Simulation summary

With DFT (r2SCAN), we obtain for a Ge substitutional on Si paired with a C substitutional on Si in α-quartz SiO2 (charge 0, C1 symmetry, atom: the defect's C, with 4 O as neighbours) an on-site force constant (stiffest axis, with all other atoms held) of 42.4 eV/Å², an on-site force constant (middle axis, with all other atoms held) of 37.9 eV/Å² and an on-site force constant (softest axis, with all other atoms held) of 36.5 eV/Å². Calculations on C in an interstitial position paired with B at a substitutional site in diamond cubic Si (space group #227) (charge 0, C2v symmetry, atom: the defect's B, with 1 C and 2 Si as neighbours) with DFT (r2SCAN) yield an on-site force constant (stiffest axis, with all other atoms held) of 30.8 eV/Å², an on-site force constant (middle axis, with all other atoms held) of 15.1 eV/Å² and an on-site force constant (softest axis, with all other atoms held) of 6.36 eV/Å². With DFT (r2SCAN), we obtain for B on Si's site next to interstitial H in 4H-SiC (space group P63mc) (4H polytype, charge 0, C3v symmetry, atom: the defect's B, with 1 H and 3 C as neighbours) an on-site force constant (stiffest axis, with all other atoms held) of 21.2 eV/Å², an on-site force constant (middle axis, with all other atoms held) of 21.1 eV/Å² and an on-site force constant (softest axis, with all other atoms held) of 15.3 eV/Å². With DFT (r2SCAN), we obtain for Al on Si's site in Si2N2O (space group Cmc21) (charge -1, C1 symmetry, atom: the defect's Al, with 1 O and 3 N as neighbours) an on-site force constant (stiffest axis, with all other atoms held) of 32.3 eV/Å², an on-site force constant (middle axis, with all other atoms held) of 27.2 eV/Å² and an on-site force constant (softest axis, with all other atoms held) of 25.1 eV/Å².